Compound & Symmetry & Theory & Result \\
\hline
TiNi2P2 & I4/mmm & HSE06 hybrid DFT & calculated band gap Eg 0.00 eV \\
PbTiZrO2 & Cmcm & r2SCAN+rVV10 & magnetization M 0.22 μ_B/atom \\